Computed values

LaPdGaAl2 (No. 44) | PET-MAD-S 1.6 (machine-learned potential) | E_form -0.76 eV atom⁻¹
ScSbSeTe2 (No. 12) | r²SCAN+D3(BJ)+SOC (remark: doubtful: it includes the strain energy of another functional's geometry) | E_form -0.93 eV atom⁻¹
Cd4ZnSe2Te3 (No. 160) | r2SCAN | E_form -0.63 eV atom⁻¹
ScMnGe (No. 129) | r2SCAN (remark: doubtful) | E_form -0.68 eV atom⁻¹